r2SCAN+rVV10 gives adsorbed WCl5 on hydroxylated hexagonal-phase La2O3(0001) with a hydroxyl density of 10.0 OH nm⁻² (coverage 0.83 × 10¹⁴ cm⁻², molecular state) (remark: one of several forms of this termination; the surface is metastable, as it has a lower form; a bond of the surface opens) a shortest Cl-La bond length between adsorbate and surface of 3.03 Å, a shortest W-O bond length between adsorbate and surface of 1.77 Å, a shortest O-H···Cl hydrogen bond length, from surface H to acceptor Cl of 2.18 Å and a maximum change in W–Cl bond length upon adsorption of 0.299 Å.